RPBE on rescaled r²SCAN geometries gives Bᵢ migration in TiAl (P4/mmm) (remark: not checked against measurements; run without spin, though r2SCAN would give the crystal moments) a migration barrier for 3D diffusion without ZPE correction of 2.07 eV and a ZPE-corrected 3D migration barrier (ZPE from r2SCAN) of 2.03 eV.
DFT-r2SCAN predicts that Arᵢ migration in Al₃Sc (Pm-3m) (in its equilibrium configuration Ar kicks out a host Al atom and occupies its site) (remark: not checked against measurements; the small cell strains the interstitial, raising its energy) has a migration barrier for 3D diffusion without ZPE correction of 1.95 eV and a ZPE-corrected migration barrier for 3D diffusion of 1.96 eV.
RPBE on rescaled r²SCAN geometries predicts that Iᵢ migration in W (Im-3m) (remark: not checked against measurements; the small cell strains the interstitial, raising its energy; the small cell strains the saddle, raising its energy) has a migration barrier for 3D diffusion without ZPE correction of 0.40 eV and a ZPE-corrected 3D migration barrier (ZPE from r2SCAN) of 0.39 eV.
DFT-r2SCAN gives Heᵢ migration in TaN (P-6m2) (remark: not checked against measurements) a migration barrier for 3D diffusion without ZPE correction of 2.56 eV and a ZPE-corrected migration barrier for 3D diffusion of 2.54 eV.
RPBE on rescaled r²SCAN geometries gives N migration by the interstitial mechanism in RhSi (Pnma) (remark: not checked against measurements) a migration barrier for 3D diffusion without ZPE correction of 1.63 eV and a ZPE-corrected 3D migration barrier (ZPE from r2SCAN) of 1.59 eV.
RPBE on rescaled r²SCAN geometries gives Bᵢ migration in TiSi (Pnma) (remark: not checked against measurements) a migration barrier for 3D diffusion without ZPE correction of 1.91 eV and a ZPE-corrected 3D migration barrier (ZPE from r2SCAN) of 1.89 eV.
PBEsol on rescaled r²SCAN geometries gives Fᵢ migration in PtAl₂ (Fm-3m) (remark: not checked against measurements; a lower, broken-up form of the interstitial isn't counted; one hop wasn't confirmed by a DFT saddle, so a barrier may be higher; in at least one functional the barrier is too small to resolve) a migration barrier for 3D diffusion without ZPE correction of -0.06 eV and a ZPE-corrected 3D migration barrier (ZPE from r2SCAN) of -0.08 eV.
DFT-r2SCAN gives Oᵢ migration in RuAl (Pm-3m) (remark: not checked against measurements) a migration barrier for 3D diffusion without ZPE correction of 1.75 eV and a ZPE-corrected migration barrier for 3D diffusion of 1.73 eV.
RPBE on rescaled r²SCAN geometries gives N migration by the interstitial mechanism in AuAl2 (Fm-3m) (remark: not checked against measurements) a migration barrier for 3D diffusion without ZPE correction of 0.32 eV and a ZPE-corrected 3D migration barrier (ZPE from r2SCAN) of 0.30 eV.
PBEsol on rescaled r²SCAN geometries predicts that F migration by the interstitial mechanism in Ta2N (P-31m) (remark: not checked against measurements; reaching this path from the most stable site may cost more) has a migration barrier for 3D diffusion without ZPE correction of 1.24 eV and a ZPE-corrected 3D migration barrier (ZPE from r2SCAN) of 1.22 eV.
PBEsol on rescaled r²SCAN geometries predicts that Clᵢ migration in Rh (Fm-3m) (remark: not checked against measurements; the small cell strains the interstitial, raising its energy; the small cell strains the saddle, raising its energy) has a migration barrier for 3D diffusion without ZPE correction of 1.50 eV and a ZPE-corrected 3D migration barrier (ZPE from r2SCAN) of 1.49 eV.
DFT-r2SCAN predicts that Hᵢ migration in NbN (P-6m2) (remark: not checked against measurements) has a migration barrier for 3D diffusion without ZPE correction of 2.23 eV and a ZPE-corrected migration barrier for 3D diffusion of 2.23 eV.
RPBE on rescaled r²SCAN geometries gives Arᵢ migration in NiAl (Pm-3m) (remark: not checked against measurements; the small cell strains the interstitial, raising its energy; the small cell strains the saddle, raising its energy) a migration barrier for 3D diffusion without ZPE correction of 0.14 eV and a ZPE-corrected 3D migration barrier (ZPE from r2SCAN) of 0.13 eV.
PBEsol on rescaled r²SCAN geometries gives Oᵢ migration in TiAlN₂ (I4₁/amd) (in its equilibrium configuration O kicks out a host N atom and occupies its site) (remark: not checked against measurements) a migration barrier for 3D diffusion without ZPE correction of 2.47 eV and a ZPE-corrected 3D migration barrier (ZPE from r2SCAN) of 2.46 eV.
DFT-r2SCAN predicts that Hᵢ migration in Os (P6₃/mmc) (remark: this method missed its lab check on activation energies) has a migration barrier for 3D diffusion without ZPE correction of 0.72 eV and a ZPE-corrected migration barrier for 3D diffusion of 0.80 eV.
PBEsol on rescaled r²SCAN geometries predicts that Oᵢ migration in CoSi (P2₁3) (remark: not checked against measurements) has a migration barrier for 3D diffusion without ZPE correction of 0.94 eV and a ZPE-corrected 3D migration barrier (ZPE from r2SCAN) of 0.91 eV.
DFT-r2SCAN gives He migration by the interstitial mechanism in TiSi2 (Fddd) (remark: not checked against measurements) a migration barrier for 3D diffusion without ZPE correction of 0.25 eV and a ZPE-corrected migration barrier for 3D diffusion of 0.21 eV.
PBEsol on rescaled r²SCAN geometries predicts that Clᵢ migration in Ir (Fm-3m) (remark: not checked against measurements; the small cell strains the interstitial, raising its energy; the small cell strains the saddle, raising its energy) has a migration barrier for 3D diffusion without ZPE correction of 1.99 eV and a ZPE-corrected 3D migration barrier (ZPE from r2SCAN) of 1.96 eV.
PBEsol on rescaled r²SCAN geometries predicts that C migration by the interstitial mechanism in Cu (Fm-3m) (remark: the same calculation in r2SCAN missed its lab check on diffusivities) has a migration barrier for 3D diffusion without ZPE correction of 1.21 eV and a ZPE-corrected 3D migration barrier (ZPE from r2SCAN) of 1.17 eV.
RPBE on rescaled r²SCAN geometries gives Sᵢ migration in IrAl (Pm-3m) (remark: not checked against measurements; the real crystal is probably full of vacancies, unlike this ideal one; the small cell strains the interstitial, raising its energy; the small cell strains the saddle, raising its energy) a migration barrier for 3D diffusion without ZPE correction of 0.67 eV and a ZPE-corrected 3D migration barrier (ZPE from r2SCAN) of 0.66 eV.
RPBE on rescaled r²SCAN geometries gives O migration by the interstitial mechanism in TiAl3 (I4/mmm) (remark: not checked against measurements) a migration barrier for 3D diffusion without ZPE correction of 0.38 eV and a ZPE-corrected 3D migration barrier (ZPE from r2SCAN) of 0.37 eV.
DFT-r2SCAN gives Fᵢ migration in Mo (Im-3m) (remark: not checked against measurements) a migration barrier for 3D diffusion without ZPE correction of 0.19 eV and a ZPE-corrected migration barrier for 3D diffusion of 0.17 eV.